Simulation summary

At the GFN1-xTB (tight binding) level, the neutral titanium vacancy (site 3 of 3) in Ti₃S₅Te (P3m1) (periodic cell with 36 atoms) shows a density of states within about 0.4 eV of the Fermi energy of 1.084 states/eV per atom.

According to optB86b-vdW, neutral interstitial boron in SnInNi₆ (P6̄m2) (periodic cell with 24 atoms) has a density of states within about 0.4 eV of the Fermi energy of 0.739 states/eV per atom.

According to AM05, silicon substituting for boron (next to 3 As and 1 P) in In₃B₃P₅As (P3m1) (1-in-9 replacement) has a density of states within about 0.4 eV of the Fermi energy of 0.121 states/eV per atom.

According to PBEsol+SOC, NdTl3 (Pm-3m) has a density of states within about 0.4 eV of the Fermi energy of 1.871 states/eV per atom, a maximum local spin moment of 3.144 μ_B and a maximum magnitude of the site-projected orbital moment of 2.498 μ_B.

According to PBEsol, cobalt substituting for nickel in NiPt₇ (Fm3̄m) (1-in-4 replacement) has a density of states within about 0.4 eV of the Fermi energy of 1.400 states/eV per atom, a spin polarisation of the electronic states near the Fermi level of -23.84 % and a maximum local spin moment of 2.188 μ_B.

At the HSE06 level, lead substituting for aluminum (site 2 of 4) in Al₄Pt₂WTi (Pmm2) (1-in-16 replacement) shows a density of states within about 0.4 eV of the Fermi energy of 0.365 states/eV per atom.

According to r2SCAN, Rh₆ZrGe₄ (P6̄m2) has a density of states within about 0.4 eV of the Fermi energy of 0.449 states/eV per atom.

At the MS2 level, neutral antisite antimony on the thallium sublattice in InTlSb₄ (P6/mmm) (periodic cell with 36 atoms) shows a density of states within about 0.4 eV of the Fermi energy of 0.507 states/eV per atom.

At the r2SCAN level, Ag₁₃Pd₃ (Amm2) shows a density of states within about 0.4 eV of the Fermi energy of 0.245 states/eV per atom.

According to HSE06, Zr substituting for Y in YAuSi (P63mc) (1 in 8) has a density of states within about 0.4 eV of the Fermi energy of 0.350 states/eV per atom.

At the r2SCAN level, VNbTaGe₂ (Pmc2₁) shows a density of states within about 0.4 eV of the Fermi energy of 0.582 states/eV per atom and an enthalpy of mixing ΔH_mix from the P4/mbm end members TaNb₂Ge₂ and TaV₂Ge₂ of 16.57 meV/atom.

At the HSE06 level, a neutral Bi vacancy (5-fold site) in Sr2Pd4GeBi3 (P-4m2) (30-atom cell) shows a density of states within about 0.4 eV of the Fermi energy of 0.449 states/eV per atom.

According to HSE06, the neutral iridium vacancy (5-fold site) in ZnIr₃La₂Ge₄ (C222) (periodic cell with 30 atoms) has a density of states within about 0.4 eV of the Fermi energy of 0.402 states/eV per atom.

According to mBEEF, PtZr₄Si (P4/mcc) has a density of states within about 0.4 eV of the Fermi energy of 0.992 states/eV per atom.

According to LDA, Y6C2NTe3 (C2/m) has a density of states within about 0.4 eV of the Fermi energy of 0.264 states/eV per atom.

According to r²SCAN+SOC, silver substituting for aluminum in H-phase AlTi₂N (12.5% Ag substitution) has a density of states within about 0.4 eV of the Fermi energy of 0.442 states/eV per atom.

According to HSE06+D3(BJ), P substituting for Se (site 1 of 7) in W3ReSe7Te (Pm) (14.3% P) (remark: doubtful: the average over energy may be far from the value at the Fermi level itself, and can even change the other way) has a density of states within about 0.4 eV of the Fermi energy of 0.031 states/eV per atom.

At the HSE06 level, boron substituting for nitrogen (site 2 of 2) in AuTi₄N₃ (P6₃/mmc) (5.56% B substitution) shows a density of states within about 0.4 eV of the Fermi energy of 0.305 states/eV per atom.

At the HSE06 level, gallium substituting for boron in Rh₃YB₂ (P6/mmm) (1-in-12 replacement) shows a density of states within about 0.4 eV of the Fermi energy of 0.295 states/eV per atom.

At the r2SCAN level, neutral antisite lithium on the lead sublattice (site 1 of 2) in Pb₂FeLiO₆ (R3) (periodic cell with 40 atoms) (remark: doubtful: the cells may be in different spin or electronic states, so their differences needn't come from the stated change) shows a density of states within about 0.4 eV of the Fermi energy of 0.187 states/eV per atom, a spin polarisation of the electronic states near the Fermi level of -65.19 %, a total spin moment per cell of 7.414 μ_B and a maximum local spin moment of 1.790 μ_B.

At the HISS level, aluminum substituting for magnesium in Co₂RhMgC (Pmmm) (1-in-6 replacement) (remark: doubtful: the cells may be in different spin or electronic states, so their differences needn't come from the stated change) shows a density of states within about 0.4 eV of the Fermi energy of 0.243 states/eV per atom, a spin polarisation of the electronic states near the Fermi level of 6.15 %, a total spin moment per cell of 18.85 μ_B and a maximum local spin moment of 1.800 μ_B.

According to r2SCAN, Ag₇Au₄ (P6̄m2) has a density of states within about 0.4 eV of the Fermi energy of 0.275 states/eV per atom.

According to PBEsol, Cu₅Co₆Ru₃ (P3m1) (remark: doubtful) has a density of states within about 0.4 eV of the Fermi energy of 0.945 states/eV per atom, a spin polarisation of the electronic states near the Fermi level of -25.85 %, a modulus of rigidity (Hill average) of 91.04 GPa, a polycrystalline Young's modulus (Hill) of 240.8 GPa, an elastic stiffness constant C11 of 377.5 GPa and an elastic stiffness constant C12 of 190.4 GPa.

At the vdW-DF3-opt1 level, platinum substituting for cobalt in CoIrV (P6₃/mmc) (1-in-12 replacement) shows a density of states within about 0.4 eV of the Fermi energy of 0.786 states/eV per atom.